Simulation summary

[r2SCAN] monoclinic potassium cadmium tin sulfide K2CdSnS4 (100) surface in C2, 10.6 Å thick layer: γ_surf = 0.29 J m-2
[SevenNet-0 (machine-learned potential)] hexagonal ordered In1.5Al0.5O3 (11-20) surface in P-6m2, 3.4 Å thick layer: γ_surf = 0.69 J m-2